DFT results

When rhombohedral ordered In0.5Ga0.5AlO3 in R3 is calculated with PBE+D3(BJ), the mh* (harmonic average over directions) is 2.014 m₀.

When monoclinic In2GeSiO7 in Cm is calculated with r2SCAN (remark: doubtful), the mh* (harmonic average over directions) is 2.207 m₀.

When rhombohedral Mg2AsBr in R3m is calculated with vdW-DF (remark: doubtful: the gap is so narrow that the bands may be inverted), the mh* (harmonic average over directions) is 0.274 m₀.

When fluorite thorium dioxide (+2% biaxial strain in the (001) plane, other dimensions held) is calculated with PBEsol (remark: doubtful), the mh* (harmonic average over directions) is 1.252 m₀.

We ran PBE on tetragonal ordered Hf0.5Zr0.25Ti0.25O2 in P-42m (-4.5% biaxial strain in the (001) plane, other dimensions held) (remark: doubtful) and found that its mh* (harmonic average over directions) is 3.402 m₀ and its ΔE vs. the undeformed cell is 84.59 meV per atom.

We ran TPSS on PbAl2TiO6 in P4/mmm and found that its mh* (harmonic average over directions) is 0.384 m₀.

When tetragonal bismuth oxychloride in P4/nmm (on the lattice of YOCl) is calculated with vdW-DF-cx, the mh* (harmonic average over directions) is 0.840 m₀.

We ran PBE on cubic hafnium silicate in F-43m (remark: doubtful) and found that its mh* (harmonic average over directions) is 1.998 m₀.

When rhombohedral ordered Mg0.5Hg0.5Se in R3m (at 4.5 GPa) is calculated with PBEsol+U, the mh* (harmonic average over directions) is 0.138 m₀.

When Pb2ZrSnO6 in P4/mmm (at 8 GPa) is calculated with r2SCAN, the mh* (harmonic average over directions) is 0.505 m₀.

We ran LDA+U on Pb2TiSnO6 in Pmm2 (+3.6% shear strain between [010] and [001]) (remark: doubtful) and found that its mh* (harmonic average over directions) is 0.670 m₀.

When tetragonal ordered Hf0.75Zr0.25O2 in P-4m2 (+0.8% biaxial strain in the (110) plane) is calculated with LDA (remark: doubtful), the mh* (harmonic average over directions) is 1.245 m₀.

We ran PBE+D3(BJ) on trigonal ordered W0.25Mo0.75S0.75Se1.25 in P3m1 (-2.4% biaxial strain in the (0001) plane) (remark: doubtful: the gap is so narrow that the bands may be inverted) and found that its mh* (harmonic average over directions) is 1.322 m₀.

We ran PBEsol on monoclinic ordered Zn3Mo0.5W0.5N4 in Pm (+0.5% biaxial strain in the (010) plane) and found that its mh* (harmonic average over directions) is 1.412 m₀, its ΔE vs. the undeformed cell is 0.432 meV per atom and its mean in-plane stress σ∥ (positive = tensile) is 1.266 GPa.

We ran PBE on monoclinic La2GeSiO7 in Cm (remark: doubtful) and found that its mh* (harmonic average over directions) is 3.151 m₀.

We ran PBEsol on rhombohedral ZnSnBr6 in R-3 and found that its mh* (harmonic average over directions) is 0.492 m₀.

When defect chalcopyrite cadmium gallium selenide (-3% biaxial strain in the (001) plane, other dimensions held) is calculated with PBEsol, the mh* (harmonic average over directions) is 0.242 m₀, the ΔE vs. the undeformed cell is 12.73 meV per atom and the mean in-plane stress σ∥ (positive = tensile) is -2.697 GPa.

When monoclinic K2S2O4ClF in Pm is calculated with PBEsol (remark: doubtful), the mh* (harmonic average over directions) is 0.671 m₀.

We ran PBE on CaFe2ZrO6 in R3 (remark: doubtful) and found that its mh* (harmonic average over directions) is 1.153 m₀.

We ran PBE on orthorhombic Pb3ZrSn2O9 in Cmm2 and found that its mh* (harmonic average over directions) is 0.821 m₀.

We ran LDA on monoclinic ordered Sn0.25Ge0.75Se in Pm and found that its mh* (harmonic average over directions) is 0.388 m₀.

When orthorhombic BeBrCl in Pbam is calculated with LDA, the mh* (harmonic average over directions) is 1.603 m₀.

We ran PBEsol on cubic thallium chloride in F-43m and found that its mh* (harmonic average over directions) is 1.556 m₀. In experiments on TlCl (phase not stated), the hole mass is 0.58 m_e (longitudinal, polaron mass, 100 ellipsoid, at 5 K or lower, cyclotron resonance).

When rhombohedral ordered Ge0.5Si2.5N4 in R-3m (at 12 GPa) is calculated with AM05 (remark: doubtful), the mh* (harmonic average over directions) is 1.016 m₀.